Calculated properties

Fr₂WOCl₅ (I4mm, #107), S substituting for O, 1 out of 4 | DFT-r2SCAN | a-axis length: 7.288 Å | unit-cell parameter c: 10.72 Å | ⟨dNN⟩ at the dopant site: 2.145 Å | volumetric strain based on volume per atom: 0.636 %
GaAl₂P₃ (P31m, #157) | DFT-HSE06 | ΔEf: -0.66 eV atom⁻¹
Mg₂HgZnTe₄ (P3m1, #156) | PET-MAD-S 1.6 (machine-learned potential) | c44: 9.33 GPa | Poisson's ratio νH in the Hill approximation: 0.357 | polycrystalline longitudinal sound velocity: 3.216 km s⁻¹ | polycrystalline transverse sound velocity: 1.518 km s⁻¹ | θD^el: 158.7 K
Pu₂Ni₂In (P4/mbm, #127) | DFT-PBEsol (remark: not the ground state) | volume per atom: 18.9 Å3/atom